First-principles data

Crystal & Functional & Remark & Rate constant k$_{ex}$(25 °C) per path for exchange with a surface atom [s⁻¹] & Rate constant k$_{ex}$(100 °C) per path for exchange with a surface atom [s⁻¹] & Rate constant k$_{ex}$(250 °C) per path for exchange with a surface atom [s⁻¹] & Rate constant k$_{ex}$(400 °C) per path for exchange with a surface atom [s⁻¹] \\
\hline
isolated Cu adatom on Cu(100) with 0.25 ML of Au substituted into the surface layer & transition-state theory on PBEsol with r²SCAN+rVV10's prefactor & not checked against measurements; the added element's arrangement is assumed; the prefactor is assumed, and may be tenfold off & 31 & 5200 & 1.8e+06 & 4.6e+07 \\